Calculations on the Ga(As) defect in zinc-blende GaAs (charge +1, spin 3/2, about Td symmetry, nucleus: As with 4 Ga at 2.44 to 2.47 Å, 4.03 Å from the atom with the most spin, mean of 12 alike) with HSE06 (remark: the ground state is unsure; the isotropic part lacks core polarization; in a test radical the isotropic part was over 25% off the all-electron value) yield a Fermi contact hyperfine constant of ⁷⁵As of 9.39 MHz and a b(⁷⁵As) (anisotropic hf term, A∥ = a + 2b) of 6.97 MHz.